## bare a-HfO2, ligand transfer O* + NbCl5 → O-NbCl4* + Cl*, which hands Cl to a top Hf atom (originally bonded to 5 O), 1.19 nm² supercell
r2SCAN+rVV10 results
remark: one patch of a glass that a learned potential made
d_Cl-Hf (new bond, product): 2.39 Å
d_Nb-O (new bond, product): 1.80 Å